Simulation summary

We ran PW91 on MoReSe4 (P-6m2, hexagonal) and found that its N(E) within ~0.2 eV of E_F is 0.560 states/eV per atom.

When In2PSb (R3m) (at 4 GPa) is calculated with GGA-PBE (remark: doubtful), the N(E) within ~0.2 eV of E_F is 0.045 states/eV per atom.

When VAuZn2 (P4/mmm, tetragonal) is calculated with r2SCAN+rVV10, the N(E) within ~0.2 eV of E_F is 0.534 states/eV per atom and the mean carrier speed at the Fermi energy is 4.273 10⁵ m/s.

When PdPb2 (I4/mcm, tetragonal) (at a pressure of 2 GPa) is calculated with GGA-PBE, the N(E) within ~0.2 eV of E_F is 0.476 states/eV per atom.

When PtAuIn2Ge2 (R-3m, rhombohedral) (ε_[11-20] = -0.8%, uniaxial) is calculated with GGA-PBE, the N(E) within ~0.2 eV of E_F is 0.397 states/eV per atom, the total energy per atom referenced to zero strain is 0.068 meV/atom and the axial stress under uniaxial loading (tensile positive) is -0.218 GPa.

We ran GGA-PBE on Na3Sb (Pmm2, orthorhombic) (ε_[010] = +2.4%, uniaxial) (remark: doubtful) and found that its N(E) within ~0.2 eV of E_F is 0.229 states/eV per atom and its mean carrier speed at the Fermi energy is 6.474 10⁵ m/s.

We ran GGA-PBEsol on SiSn (P63/mmc, hexagonal) and found that its N(E) within ~0.2 eV of E_F is 0.517 states/eV per atom, its mean carrier speed at the Fermi energy is 10.60 10⁵ m/s, its G_H is 25.15 GPa, its Hill-averaged Young's modulus is 67.35 GPa, its C11 is 86.73 GPa and its C12 is 50.18 GPa.

When ZrRuPBr (Pmm2) is calculated with optB88-vdW (remark: doubtful), the N(E) within ~0.2 eV of E_F is 0.284 states/eV per atom.

We ran rVV10 on MoPtS4 (P-6m2, hexagonal) and found that its N(E) within ~0.2 eV of E_F is 0.528 states/eV per atom.

When HfNb2MoN4 (P2/m) is calculated with GGA-PBEsol, the N(E) within ~0.2 eV of E_F is 0.267 states/eV per atom.

When Ru4N (Pm-3m, cubic) is calculated with GGA-PBEsol, the N(E) within ~0.2 eV of E_F is 1.079 states/eV per atom.

When TaNbMo2 (P2/m, monoclinic) (ε_[100] = +3.6%, uniaxial) is calculated with LDA (VWN), the N(E) within ~0.2 eV of E_F is 0.644 states/eV per atom and the mean carrier speed at the Fermi energy is 6.217 10⁵ m/s.

When LuYNi2In (Amm2, orthorhombic) (+3% (100) biaxial strain) is calculated with GGA-PBEsol, the N(E) within ~0.2 eV of E_F is 0.551 states/eV per atom, the total energy per atom referenced to zero strain is 14.94 meV/atom and the mean in-plane stress σ_∥ (positive = tensile) is 3.999 GPa.

When SnTiN2 (R-3m, rhombohedral) (at a pressure of 15 GPa) is calculated with LAK, the N(E) within ~0.2 eV of E_F is 0.157 states/eV per atom and the mean carrier speed at the Fermi energy is 2.753 10⁵ m/s.

We ran GGA-PBEsol on Co3NiCu2 (Cm, monoclinic) and found that its N(E) within ~0.2 eV of E_F is 1.009 states/eV per atom, its electron spin polarization in an energy window around E_F is -66.34 % and its largest on-site spin moment is 1.692 μ_B.

We ran GGA-PBEsol on Y2TlAs3 (P-6m2, hexagonal) and found that its N(E) within ~0.2 eV of E_F is 0.320 states/eV per atom.